{"formula": "C in place of Si at the interface of CoSi2(110) on Si(110)", "case": "0.8×10¹⁴ per cm²", "xc": "DFT (r2SCAN)", "remark": "another sort of site lies lower; an idealized interface; this method failed its lab check", "shift of the electron barrier (doped less clean) [eV]": 0.01}
{"formula": "Pt/GaN junction, Pt(001) on GaN(0001), with Mg_Ga at the interface", "case": "0.71×10¹⁴ per cm²", "xc": "DFT (r2SCAN)", "remark": "an idealized interface; this method failed its lab check on Si and Ge", "shift of the electron barrier (doped less clean) [eV]": 0.11}
{"formula": "As occupying the Si site at the junction of C49 TiSi2(010) with Si(001)", "case": "0.84×10¹⁴ per cm²", "xc": "DFT (r2SCAN)", "remark": "an idealized interface; this method failed its lab check", "shift of the electron barrier (doped less clean) [eV]": 0.05}
{"formula": "S in place of As at the interface of Ag(110) on GaAs(110)", "case": "0.73×10¹⁴ per cm²", "xc": "DFT (r2SCAN)", "remark": "an idealized interface; this method failed its lab check on Si and Ge", "shift of the electron barrier (doped less clean) [eV]": -0.03}
{"formula": "NiSi0.5Ge0.5(010) contact on Si0.5Ge0.5(001) with P at the Ge or Si site of the interface", "case": "1.62×10¹⁴ per cm²", "xc": "DFT (r2SCAN)", "remark": "an idealized interface; this method failed its lab check", "shift of the electron barrier (doped less clean) [eV]": -0.02}
{"formula": "N occupying the Si site at the junction of C49 TiSi2(010) with Si(001)", "case": "0.84×10¹⁴ per cm²", "xc": "DFT (r2SCAN)", "remark": "another sort of site lies lower; an idealized interface; this method failed its lab check", "shift of the electron barrier (doped less clean) [eV]": 0.03}
{"formula": "Al in place of Si at the interface of IrSi(001) on Si(111)", "case": "1.3×10¹⁴ per cm²", "xc": "DFT (r2SCAN)", "remark": "another sort of site lies lower; an idealized interface; this method failed its lab check", "shift of the electron barrier (doped less clean) [eV]": -0.09}
{"formula": "Bi_Si substitutional impurity at the Ti5Si3(10-11)∥Si(001) interface", "case": "1.69×10¹⁴ per cm²", "xc": "DFT (r2SCAN)", "remark": "another sort of site lies lower; a lone dopant may differ; an idealized interface; this method failed its lab check", "shift of the electron barrier (doped less clean) [eV]": 0.05}
{"formula": "As-terminated ErAs(001)/GaAs(001) heterointerface with Mg substituted for Ga", "case": "1.56×10¹⁴ per cm²", "xc": "DFT (r2SCAN)", "remark": "the Fermi level reaches a band edge; an idealized interface; this method failed its lab check on Si and Ge", "shift of the electron barrier (doped less clean) [eV]": -0.01}
{"formula": "B_Si substitutional impurity at the TiSi(010)∥Si(110) interface", "case": "1.59×10¹⁴ per cm²", "xc": "hybrid DFT (HSE06)", "remark": "an idealized interface; the same calculation in r2SCAN failed its lab check", "shift of the electron barrier (doped less clean) [eV]": 0.03}
{"formula": "H interstitial at the Al(001)/Si(001) interface", "case": "1.69×10¹⁴ per cm²", "xc": "DFT (r2SCAN)", "remark": "an idealized interface; this method failed its lab check", "shift of the electron barrier (doped less clean) [eV]": 0.00}
{"formula": "As-terminated ErAs(001)/GaAs(001) heterointerface with Ge substituted for Ga", "case": "1.56×10¹⁴ per cm²", "xc": "DFT (r2SCAN)", "remark": "the Fermi level reaches a band edge; a lone dopant may differ; an idealized interface; this method failed its lab check on Si and Ge", "shift of the electron barrier (doped less clean) [eV]": -0.47}
{"formula": "Sb_Si substitutional impurity at the NiSi(100)∥Si(111) interface", "case": "1.3×10¹⁴ per cm²", "xc": "DFT (r2SCAN)", "remark": "an idealized interface; this method failed its lab check", "shift of the electron barrier (doped less clean) [eV]": 0.00}
{"formula": "C impurity at the As site of the TiN(001)/In0.5Ga0.5As(001) heterointerface", "case": "0.72×10¹⁴ per cm²", "xc": "DFT (r2SCAN)", "remark": "the Fermi level reaches a band edge; an idealized interface; this method failed its lab check on Si and Ge", "shift of the electron barrier (doped less clean) [eV]": 0.48}
{"formula": "Si impurity at the Ga site of the NiAl(001)/GaAs(001) heterointerface", "case": "1.56×10¹⁴ per cm²", "xc": "hybrid DFT (HSE06)", "remark": "a coarse k-mesh; a lone dopant may differ; an idealized interface; the same calculation in r2SCAN failed its lab check on Si and Ge", "shift of the electron barrier (doped less clean) [eV]": -0.45}
{"formula": "Si→Al substitution at the CoSi2(001)/Si(001) interface (7-fold coordination model)", "case": "1.69×10¹⁴ per cm²", "xc": "DFT (r2SCAN)", "remark": "another sort of site lies lower; an idealized interface; this method failed its lab check", "shift of the electron barrier (doped less clean) [eV]": 0.02}
{"formula": "As on the shared Ge/Si sublattice at the interface of CoSi2(001) with Si0.5Ge0.5(001)", "case": "1.62×10¹⁴ per cm²", "xc": "DFT (r2SCAN)", "remark": "a nearly equal site gives another shift; an idealized interface; this method failed its lab check", "shift of the electron barrier (doped less clean) [eV]": -0.22}
{"formula": "Bi in place of Si at the interface of C49-TiSi2(131) on Si(111)", "case": "1.3×10¹⁴ per cm²", "xc": "hybrid DFT (HSE06)", "remark": "an idealized interface; the same calculation in r2SCAN failed its lab check", "shift of the electron barrier (doped less clean) [eV]": -0.20}
{"formula": "Cl interstitial at the interface between C49-TiSi2(010) and Si0.5Ge0.5(001)", "case": "0.81×10¹⁴ per cm²", "xc": "DFT (r2SCAN)", "remark": "the Fermi level reaches a band edge; an idealized interface; this method failed its lab check", "shift of the electron barrier (doped less clean) [eV]": 0.14}
{"formula": "C impurity at the N site of the ZrB2(0001)/GaN(0001) heterointerface", "case": "0.71×10¹⁴ per cm²", "xc": "DFT (r2SCAN)", "remark": "an idealized interface; this method failed its lab check on Si and Ge", "shift of the electron barrier (doped less clean) [eV]": -0.02}
{"formula": "PtSi(110) contact on Si0.5Ge0.5(111) with Ga at the Ge or Si site of the interface", "case": "0.63×10¹⁴ per cm²", "xc": "DFT (r2SCAN)", "remark": "the Fermi level reaches a band edge; an idealized interface; this method failed its lab check", "shift of the electron barrier (doped less clean) [eV]": 0.00}
{"formula": "As substituting for Si at the TiN(111)/4H-SiC(0001) interface", "case": "0.76×10¹⁴ per cm²", "xc": "DFT (r2SCAN)", "remark": "carriers limit the shift; an idealized interface; this method failed its lab check on Si and Ge", "shift of the electron barrier (doped less clean) [eV]": -0.35}
{"formula": "As_Ge substitutional impurity at the NiGe(212)∥Ge(001) interface", "case": "1.55×10¹⁴ per cm²", "xc": "hybrid DFT (HSE06)", "remark": "a coarse k-mesh; an idealized interface; the same calculation in r2SCAN failed its lab check", "shift of the electron barrier (doped less clean) [eV]": -0.13}
{"formula": "Cl interstitial at the MoSi2/Si interface with MoSi2(110) ∥ Si(111)", "case": "1.95×10¹⁴ per cm²", "xc": "DFT (r2SCAN)", "remark": "another sort of site lies lower; a nearly equal site gives another shift; a lone dopant may differ; an idealized interface; this method failed its lab check", "shift of the electron barrier (doped less clean) [eV]": 0.09}